Simulation summary

compound  space group  system  theory  remark  result  expt.
face-centered cubic Ar  -  -  HSE06+BSE  doubtful: the result may owe much to the strain of another method's geometry  binding energy of the lowest direct exciton 2.458 eV; energy of the lowest bright exciton 7.740 eV; refractive index at 589 nm with excitons 1.397  exciton binding energy = 2.36 eV (solid, depends on the exciton model applied), refractive index = 1.29 (solid, at 488 nm, 60 K)
cubic double perovskite Sr2AlNbO6  -  under biaxial strain of +2.25% in the (111) plane, other dimensions fixed  HISS  doubtful: the result may have an error that comes from the set-up or the analysis  mean electron mass 0.92 electron masses  -
Sr3Mg2Ag2Bi4  P-3m1, trigonal  -  GGA-PBEsol  -  bulk modulus 40 GPa  -
BeCaO2  I-42d  +0.5% biaxial strain in the (001) plane  HSE06+BSE  -  binding energy of the lowest direct exciton 0.842 eV; energy of the lowest bright exciton 6.014 eV; reflectance at 589 nm 10.25 %; refractive index at 589 nm 1.942  -
Co4Ni3Ga  I4/mmm, tetragonal  ε_biax = -0.5% in the (001) plane  GGA-PBEsol  -  net moment 0.89 μB per atom  -
SiCl2F3At  Cmce, orthorhombic  pressurized to 0.5 GPa  HSE06+D3  doubtful: the cell isn't fully relaxed  volume 23.3 Å³ per atom  -
Y5Mo2O12  C2/m  -  rMS-RPBEl  -  largest spin moment on one atom 0.330 μB  -
InNi3Sn3  Cm  -  v2-sregTM  -  density of states within about 0.2 eV of the Fermi level 0.468 states/eV per atom  -